4H-germanium (P6₃/mmc), -0.8% uniaxial strain along [11-20] / DFT-PBEsol (remark: without LO-TO splitting) / highest zone-center phonon frequency: 289 cm-1; vs experimental value: unstrained Ge (diamond, Fd-3m): highest zone-centre phonon = 300.7 cm⁻¹ (single crystal, 298 K, Raman scattering)
As₂CaCs₂Mg (P4̄m2) / PET-OMat-S (machine-learned potential) (remark: without LO-TO splitting) / highest zone-center phonon frequency: 229 cm-1